DFT results

We ran r2SCAN+U on Cr2Ge2O7 (C2/m) and found that its K/G is 2.54, its longitudinal wave speed cL is 7.47 km/s, its speed of sound (transverse waves) is 3.80 km/s, its average sound velocity is 4.26 km/s, its θD is 563 K and its κ_min is 1.7 W/(m K).
When tetragonal ULiF5 (I41/a, #88) is calculated with r2SCAN+U, the K/G is 1.87, the longitudinal wave speed cL is 4.73 km/s, the speed of sound (transverse waves) is 2.64 km/s, the average sound velocity is 2.94 km/s, the θD is 374 K and the κ_min is 1.0 W/(m K).